Relaxed structures from a DFT study of Si on Sb's site at the Sb core of the 30° Shockley partial in AlSb (F-43m)

They can include metastable forms and reference structures, such as a clean host or a free molecule. Learned potentials proposed many of the starting structures, and made any amorphous part.

The defect in the dipole's cell (Al288Sb287Si), relaxed in r2SCAN:
576
Lattice="23.3494 -21.4254 1.0394 22.1577 21.4254 -0.9375 0 0 17.4789" pbc="T T T"
Sb 13.611 10.249 -0.4
Al 16.152 11.13 -0.264
Al 31.293 11.148 -0.332
Sb 18.725 6.681 -0.212
Sb 26.308 6.67 -0.179
Al 21.253 7.562 -0.177
Al 28.823 7.558 -0.238
Sb 21.228 10.238 -0.193
Sb 28.79 10.23 -0.244
Al 23.753 11.124 -0.189
Sb 16.183 13.813 -0.236
Sb 23.757 13.8 -0.151
Al 18.722 14.698 -0.161
Al 26.276 14.694 -0.186
Sb 23.867 3.106 -0.09
Al 18.787 4.007 -0.139
Al 26.382 3.997 -0.117
Sb 18.794 17.376 -0.066
Sb 26.306 17.367 -0.101
Al 16.543 0.447 0.043
Al 23.994 0.433 0.042
Al 21.333 18.283 -0.043
Sb 14.093 -0.49 0.119
Al 14.125 -3.162 0.305
Al 29.27 -3.118 0.255
Sb 31.911 -7.561 0.423
Sb 34.463 -3.91 0.417
Al 11.682 -6.843 0.491
Al 34.443 -6.615 0.525
Sb 11.696 -4.223 0.481
Sb 9.137 -7.626 0.638
Al 6.652 -3.137 0.757
Al 37.024 -3.067 0.909
Sb 6.716 -0.45 0.888
Al 4.273 0.482 1.027
Sb 44.905 -0.461 1.163
Al 42.405 0.448 1.234
Sb 4.619 3.14 1.316
Sb 37.196 -0.407 1.373
Al 7.198 3.992 1.382
Sb 7.244 6.678 1.494
Al 37.579 4.082 1.616
Sb 37.621 6.743 1.658
Al 9.792 7.545 1.701
Sb 10.423 -0.662 1.811
Sb 12.437 3.062 1.821
Sb 35.073 3.256 1.811
Al 32.586 7.624 1.805
Sb 32.567 10.283 1.829
Al 12.343 11.17 1.761
Sb 14.908 6.679 1.867
Sb 30.093 6.68 1.938
Sb 17.428 10.246 1.934
Al 27.531 11.121 1.948
Al 14.957 3.997 1.951
Al 30.158 4.005 2.006
Sb 22.523 6.672 2.016
Al 17.442 7.566 1.959
Al 25.044 7.558 2.006
Sb 25.013 10.232 1.992
Al 19.961 11.129 1.989
Sb 19.979 13.808 2.028
Sb 27.526 13.792 1.981
Al 22.507 14.699 2.043
Sb 32.741 -0.453 2.121
Sb 20.07 3.114 2.068
Sb 27.652 3.108 2.071
Al 22.592 3.998 2.082
Sb 22.564 17.377 2.137
Al 25.091 18.284 2.108
Sb 25.299 -0.458 2.221
Al 12.787 0.421 2.237
Al 20.224 0.443 2.245
Al 27.811 0.435 2.183
Sb 17.718 -0.449 2.289
Sb 20.404 -18.297 2.395
Al 22.925 -17.391 2.354
Sb 22.996 -14.715 2.442
Sb 22.926 -4.014 2.377
Al 17.869 -3.122 2.406
Al 25.449 -3.13 2.383
Al 17.974 -13.803 2.507
Al 25.526 -13.826 2.451
Sb 17.977 -11.133 2.534
Sb 25.549 -11.147 2.484
Al 28.083 -10.263 2.532
Al 20.494 -10.247 2.485
Sb 20.47 -7.574 2.467
Sb 28.073 -7.584 2.502
Al 22.99 -6.688 2.451
Sb 15.371 -4.03 2.5
Sb 30.564 -4.012 2.482
Al 33.09 -3.078 2.534
Al 15.417 -6.701 2.551
Al 30.606 -6.69 2.583
Al 10.408 -3.231 2.586
Al 35.055 0.718 2.624
Sb 33.166 -11.181 2.691
Al 12.934 -10.277 2.674
Sb 12.916 -7.616 2.703
Sb 35.715 -7.556 2.741
Al 7.879 -6.739 2.834
Sb 7.898 -4.078 2.892
Al 38.264 -6.702 2.978
Al 8.203 0.43 2.95
Sb 38.325 -4.021 3.07
Al 40.887 -3.144 3.165
Sb 3.095 -0.459 3.224
Al 0.602 0.457 3.296
Sb 41.153 -0.473 3.399
Al 38.655 0.401 3.51
Sb 8.508 3.063 3.558
Sb 38.804 3.103 3.752
Al 11.079 3.903 3.936
Sb 11.075 6.611 3.916
Al 36.366 7.615 3.862
Al 33.869 4.18 4.006
Sb 33.828 6.819 3.997
Al 13.607 7.549 4.028
Sb 13.611 10.247 3.971
Al 31.309 11.146 4.034
Al 28.831 7.571 4.127
Sb 28.797 10.242 4.123
Al 16.149 11.135 4.108
Sb 16.173 13.821 4.139
Sb 16.25 3.111 4.178
Sb 31.426 3.107 4.178
Al 18.783 3.998 4.236
Al 26.383 3.998 4.249
Sb 18.72 6.675 4.159
Sb 26.317 6.673 4.188
Al 21.25 7.56 4.194
Sb 21.229 10.237 4.176
Al 23.755 11.127 4.181
Sb 23.769 13.806 4.217
Al 18.713 14.699 4.215
Al 26.292 14.701 4.182
Al 31.52 0.41 4.331
Sb 23.871 3.109 4.276
Sb 18.774 17.378 4.316
Sb 26.349 17.381 4.263
Al 21.311 18.281 4.333
Sb 21.529 -0.453 4.418
Sb 29.018 -0.461 4.413
Al 16.39 0.444 4.443
Al 24.034 0.437 4.398
Sb 24.171 -18.29 4.535
Al 26.712 -17.389 4.545
Al 19.147 -17.397 4.594
Sb 26.786 -14.711 4.64
Al 21.735 -13.822 4.635
Sb 24.258 -7.58 4.645
Sb 19.147 -4.017 4.587
Sb 26.729 -4.023 4.591
Al 21.657 -3.125 4.554
Al 29.255 -3.124 4.632
Sb 13.862 -0.469 4.555
Sb 19.216 -14.718 4.676
Al 29.329 -13.831 4.706
Sb 21.752 -11.144 4.668
Sb 29.362 -11.145 4.729
Al 16.72 -10.252 4.732
Al 24.277 -10.256 4.665
Sb 16.696 -7.584 4.72
Al 19.207 -6.689 4.655
Al 26.788 -6.698 4.673
Al 14.091 -3.137 4.673
Sb 14.213 -11.155 4.827
Sb 31.917 -7.558 4.792
Sb 34.483 -3.907 4.782
Al 31.902 -10.254 4.85
Al 11.623 -6.676 4.869
Al 34.451 -6.614 4.891
Sb 11.577 -3.981 4.872
Sb 9.13 -7.613 5.005
Al 6.72 -3.15 5.122
Sb 6.998 -0.468 5.214
Al 35.114 0.717 5.24
Al 37.066 -3.1 5.259
Al 4.468 0.45 5.363
Sb 44.827 -0.461 5.557
Al 42.328 0.45 5.64
Sb 37.431 -0.474 5.721
Sb 4.646 3.124 5.675
Al 7.208 3.994 5.735
Sb 7.252 6.679 5.851
Al 37.605 4.085 5.955
Sb 37.629 6.746 6.028
Sb 35.116 3.234 6.136
Al 9.799 7.544 6.064
Al 12.343 11.172 6.131
Sb 12.397 3.045 6.219
Sb 14.896 6.662 6.243
Al 32.579 7.633 6.208
Sb 32.565 10.29 6.213
Al 14.941 3.976 6.332
Al 30.147 4.01 6.343
Sb 30.087 6.685 6.308
Al 17.434 7.556 6.329
Sb 17.425 10.238 6.301
Al 27.53 11.113 6.32
Sb 20.078 3.114 6.437
Sb 27.643 3.108 6.441
Sb 22.526 6.672 6.384
Al 25.047 7.556 6.372
Sb 25.011 10.23 6.362
Al 19.959 11.123 6.358
Sb 19.982 13.803 6.393
Sb 27.517 13.783 6.358
Al 22.511 14.698 6.408
Sb 32.959 -0.393 6.475
Al 22.598 3.998 6.451
Sb 22.573 17.376 6.495
Al 25.099 18.287 6.463
Sb 17.751 -0.455 6.594
Sb 25.266 -0.462 6.614
Al 20.251 0.444 6.578
Al 27.767 0.435 6.584
Al 22.913 -17.389 6.728
Sb 20.388 -18.295 6.769
Sb 22.991 -14.713 6.813
Al 25.52 -13.817 6.823
Sb 20.467 -7.573 6.845
Al 22.988 -6.69 6.825
Sb 15.374 -4.035 6.84
Sb 22.922 -4.016 6.755
Sb 30.589 -3.989 6.846
Al 17.873 -3.126 6.76
Al 25.443 -3.132 6.757
Al 12.666 0.425 6.806
Al 17.98 -13.8 6.875
Sb 17.979 -11.13 6.911
Sb 25.55 -11.139 6.853
Al 28.086 -10.255 6.903
Al 20.495 -10.246 6.859
Sb 28.083 -7.573 6.871
Al 15.423 -6.707 6.906
Al 33.121 -3.043 6.891
Al 12.934 -10.283 7.009
Sb 12.919 -7.622 6.999
Al 30.618 -6.674 6.951
Sb 33.168 -11.183 7.058
Sb 35.711 -7.554 7.114
Al 7.871 -6.761 7.216
Al 10.379 -3.277 7.187
Sb 7.866 -4.102 7.305
Al 38.258 -6.698 7.36
Sb 38.307 -4.015 7.469
Al 40.867 -3.134 7.549
Sb 3.136 -0.453 7.52
Al 8.005 0.481 7.543
Al 0.637 0.458 7.612
Sb 10.372 -0.663 7.811
Sb 41.061 -0.456 7.822
Al 38.553 0.474 7.969
Sb 8.465 3.11 7.952
Sb 38.787 3.149 8.137
Al 36.361 7.624 8.23
Al 11.059 3.919 8.332
Al 33.868 4.06 8.35
Sb 11.065 6.622 8.291
Sb 13.61 10.249 8.34
Sb 33.853 6.731 8.356
Al 13.602 7.552 8.401
Al 31.294 11.145 8.408
Sb 16.271 3.112 8.548
Sb 31.391 3.135 8.536
Sb 18.726 6.683 8.528
Al 28.823 7.557 8.501
Sb 21.228 10.239 8.547
Sb 28.789 10.229 8.496
Al 16.152 11.129 8.476
Sb 16.183 13.813 8.504
Al 31.605 0.472 8.618
Sb 23.867 3.106 8.65
Al 18.794 4.009 8.602
Al 26.382 3.997 8.623
Sb 26.308 6.67 8.56
Al 21.255 7.563 8.563
Al 23.753 11.124 8.551
Sb 23.756 13.801 8.589
Al 18.722 14.698 8.579
Al 26.276 14.691 8.556
Sb 26.304 17.366 8.639
Sb 29.096 -0.451 8.747
Sb 18.795 17.376 8.673
Al 21.335 18.283 8.697
Sb 21.479 -0.452 8.804
Al 23.992 0.433 8.782
Al 16.566 0.453 8.793
Sb 24.18 -18.29 8.895
Al 26.72 -17.391 8.903
Al 21.641 -3.123 8.926
Sb 14.11 -0.486 8.887
Al 19.147 -17.392 8.973
Sb 19.215 -14.714 9.049
Sb 26.789 -14.714 9.001
Al 21.735 -13.821 9.008
Sb 21.757 -11.143 9.039
Al 24.281 -10.254 9.037
Sb 24.266 -7.577 9.014
Al 19.192 -6.685 9.027
Al 26.795 -6.693 9.041
Sb 19.127 -4.011 8.961
Sb 26.741 -4.016 8.958
Al 14.14 -3.168 9.043
Al 29.27 -3.118 8.995
Al 29.334 -13.84 9.072
Sb 29.362 -11.153 9.097
Al 16.706 -10.249 9.103
Sb 16.676 -7.577 9.096
Sb 14.188 -11.13 9.2
Al 31.901 -10.259 9.219
Sb 31.912 -7.562 9.163
Al 11.687 -6.861 9.239
Sb 11.709 -4.233 9.248
Sb 34.463 -3.91 9.157
Al 34.444 -6.616 9.264
Sb 9.136 -7.628 9.379
Al 6.652 -3.149 9.508
Al 37.024 -3.068 9.648
Sb 6.705 -0.457 9.663
Al 4.257 0.483 9.78
Sb 44.909 -0.461 9.904
Al 42.408 0.447 9.973
Sb 37.196 -0.407 10.111
Sb 4.614 3.14 10.057
Al 7.186 4.005 10.136
Sb 7.24 6.687 10.236
Al 37.579 4.082 10.354
Sb 37.621 6.743 10.397
Al 9.792 7.543 10.445
Al 32.586 7.625 10.545
Al 12.343 11.169 10.502
Sb 12.434 3.066 10.575
Sb 35.073 3.257 10.551
Sb 14.907 6.679 10.609
Sb 32.567 10.284 10.571
Sb 10.436 -0.673 10.735
Al 14.959 3.999 10.697
Al 30.158 4.005 10.745
Sb 30.093 6.681 10.678
Al 17.442 7.565 10.7
Al 25.044 7.557 10.746
Sb 17.428 10.245 10.674
Sb 25.012 10.231 10.733
Al 19.961 11.129 10.729
Al 27.531 11.118 10.689
Sb 27.523 13.789 10.723
Sb 20.07 3.114 10.811
Sb 27.652 3.108 10.811
Al 22.592 3.997 10.823
Sb 22.522 6.672 10.756
Sb 19.979 13.808 10.768
Al 22.508 14.699 10.785
Sb 32.741 -0.454 10.86
Al 27.811 0.435 10.922
Sb 22.566 17.377 10.878
Al 25.093 18.284 10.854
Sb 25.299 -0.459 10.961
Sb 17.711 -0.447 11.047
Al 12.821 0.438 11.02
Al 20.221 0.444 10.99
Sb 20.405 -18.297 11.134
Al 22.927 -17.391 11.095
Sb 22.926 -4.014 11.117
Al 17.867 -3.12 11.148
Al 25.449 -3.13 11.122
Sb 22.997 -14.715 11.182
Al 17.974 -13.803 11.246
Al 25.527 -13.826 11.192
Sb 25.549 -11.148 11.224
Al 20.495 -10.247 11.225
Sb 20.47 -7.574 11.207
Sb 28.073 -7.585 11.242
Al 22.99 -6.688 11.19
Sb 15.367 -4.024 11.249
Sb 30.564 -4.012 11.221
Sb 17.977 -11.132 11.274
Al 28.083 -10.265 11.273
Al 15.414 -6.698 11.293
Al 30.606 -6.69 11.323
Al 33.09 -3.078 11.273
Sb 33.166 -11.183 11.431
Al 12.933 -10.274 11.418
Al 10.412 -3.284 11.376
Al 35.055 0.718 11.362
Sb 12.913 -7.611 11.46
Sb 35.715 -7.557 11.481
Al 7.877 -6.749 11.579
Sb 7.891 -4.089 11.643
Al 38.264 -6.703 11.718
Al 8.162 0.445 11.748
Sb 38.325 -4.021 11.81
Al 40.887 -3.144 11.904
Sb 3.096 -0.46 11.98
Al 0.602 0.456 12.04
Sb 41.153 -0.474 12.137
Al 38.655 0.401 12.248
Sb 8.504 3.076 12.303
Sb 38.804 3.102 12.491
Al 36.367 7.615 12.602
Al 11.083 3.899 12.706
Al 33.869 4.18 12.745
Sb 11.073 6.608 12.659
Sb 33.829 6.819 12.737
Sb 13.61 10.246 12.712
Al 13.604 7.548 12.772
Al 16.148 11.134 12.848
Al 31.309 11.15 12.776
Sb 16.245 3.109 12.923
Sb 31.426 3.107 12.917
Sb 18.718 6.673 12.9
Sb 26.318 6.674 12.928
Al 21.248 7.559 12.934
Al 28.832 7.572 12.868
Sb 21.229 10.237 12.916
Sb 28.798 10.244 12.864
Al 23.755 11.127 12.921
Sb 16.172 13.82 12.878
Al 26.293 14.702 12.926
Sb 23.872 3.109 13.016
Al 18.779 3.996 12.977
Al 26.384 3.999 12.989
Sb 23.769 13.805 12.957
Al 18.712 14.698 12.954
Sb 26.354 17.38 13.006
Al 24.035 0.437 13.137
Al 31.52 0.41 13.07
Sb 18.773 17.377 13.056
Al 21.311 18.28 13.073
Sb 21.531 -0.453 13.158
Sb 29.019 -0.461 13.152
Al 16.363 0.441 13.201
Sb 24.172 -18.29 13.276
Al 19.148 -17.398 13.333
Al 26.713 -17.39 13.294
Sb 19.145 -4.017 13.327
Sb 26.729 -4.023 13.33
Al 21.655 -3.125 13.293
Sb 19.216 -14.718 13.415
Sb 26.786 -14.712 13.382
Al 21.735 -13.822 13.374
Sb 21.752 -11.144 13.407
Al 24.278 -10.257 13.405
Sb 24.259 -7.58 13.384
Al 19.206 -6.689 13.394
Al 26.788 -6.699 13.412
Al 14.072 -3.122 13.416
Al 29.255 -3.124 13.372
Sb 13.828 -0.454 13.36
Al 29.33 -13.833 13.456
Sb 29.362 -11.147 13.471
Al 16.719 -10.25 13.471
Sb 16.694 -7.582 13.46
Sb 31.916 -7.558 13.531
Sb 34.483 -3.907 13.521
Sb 14.213 -11.156 13.567
Al 31.902 -10.254 13.591
Al 11.618 -6.656 13.626
Al 34.451 -6.614 13.63
Sb 11.564 -3.963 13.677
Sb 9.131 -7.609 13.751
Al 6.727 -3.148 13.883
Al 37.065 -3.1 13.998
Sb 7.01 -0.473 14.003
Al 35.114 0.717 13.978
Al 4.482 0.447 14.119
Sb 44.823 -0.462 14.297
Al 42.325 0.451 14.379
Sb 4.65 3.123 14.419
Sb 37.431 -0.474 14.459
Al 7.216 3.98 14.502
Sb 7.255 6.67 14.597
Al 37.605 4.084 14.693
Sb 37.629 6.745 14.767
Al 9.799 7.544 14.808
Sb 35.116 3.234 14.875
Al 32.579 7.633 14.948
Al 12.343 11.172 14.87
Sb 12.383 3.001 14.967
Sb 14.89 6.65 14.983
Sb 30.087 6.685 15.047
Sb 17.422 10.233 15.041
Sb 32.565 10.29 14.953
Al 14.914 3.958 15.073
Al 30.147 4.01 15.083
Sb 22.527 6.673 15.123
Al 17.427 7.55 15.069
Al 25.048 7.559 15.111
Sb 25.014 10.233 15.101
Al 19.957 11.121 15.097
Al 27.533 11.122 15.06
Sb 19.981 13.801 15.132
Sb 27.527 13.792 15.099
Al 22.509 14.697 15.148
Sb 32.959 -0.393 15.214
Sb 20.077 3.114 15.176
Sb 27.643 3.108 15.181
Al 22.597 3.999 15.19
Sb 22.573 17.375 15.234
Al 25.099 18.286 15.204
Sb 17.751 -0.455 15.334
Al 20.249 0.444 15.317
Al 27.768 0.435 15.323
Sb 25.267 -0.462 15.352
Sb 20.387 -18.295 15.508
Al 22.913 -17.389 15.468
Sb 22.922 -4.016 15.493
Al 17.866 -3.127 15.499
Al 25.443 -3.132 15.496
Sb 22.99 -14.713 15.553
Al 17.98 -13.8 15.613
Al 25.52 -13.817 15.564
Sb 17.979 -11.13 15.649
Sb 25.55 -11.139 15.593
Al 28.086 -10.255 15.644
Al 20.496 -10.246 15.598
Sb 20.467 -7.573 15.584
Sb 28.083 -7.573 15.611
Al 15.421 -6.7 15.645
Al 22.988 -6.69 15.564
Sb 15.366 -4.03 15.58
Sb 30.589 -3.989 15.585
Al 33.121 -3.043 15.63
Al 12.459 0.344 15.611
Al 12.934 -10.282 15.749
Sb 12.92 -7.624 15.741
Al 30.618 -6.674 15.69
Sb 33.168 -11.182 15.798
Sb 35.711 -7.554 15.853
Al 7.88 -6.733 15.959
Al 10.374 -3.066 15.978
Al 38.257 -6.698 16.1
Sb 7.904 -4.079 16.054
Sb 38.306 -4.015 16.208
Al 40.866 -3.134 16.288
Sb 3.129 -0.454 16.26
Al 8.209 0.384 16.303
Al 0.634 0.459 16.351
Si 10.378 -0.669 16.567
Sb 41.059 -0.456 16.562
Al 38.552 0.474 16.708
Sb 8.48 3.065 16.698
Sb 38.786 3.149 16.876
Sb 11.068 6.624 17.03
Al 36.362 7.622 16.969
Al 11.049 3.922 17.059
Al 33.868 4.059 17.089
Sb 33.853 6.73 17.095
Al 13.602 7.553 17.138
Sb 16.266 3.108 17.282
Sb 31.391 3.135 17.276
Al 31.605 0.472 17.357
Sb 21.482 -0.452 17.539
Sb 29.097 -0.451 17.487
Sb 24.18 -18.29 17.634
Al 26.722 -17.393 17.644
Al 19.146 -17.392 17.712
Sb 26.79 -14.715 17.74
Al 21.735 -13.82 17.747
Sb 19.127 -4.012 17.697
Sb 26.741 -4.015 17.697
Al 21.64 -3.124 17.664
Sb 19.215 -14.714 17.788
Al 29.336 -13.842 17.813
Sb 29.363 -11.154 17.837
Sb 21.756 -11.143 17.778
Al 24.281 -10.254 17.776
Al 16.707 -10.249 17.841
Sb 16.677 -7.578 17.832
Sb 24.266 -7.577 17.754
Al 19.192 -6.686 17.766
Al 26.795 -6.692 17.78
Sb 14.19 -11.134 17.937
Al 31.901 -10.258 17.958
